Computed values

HfFeIrIn (F$\bar{4}$3m, no. 216); PBEsol; atomic volume: 15.7 Å³ per atom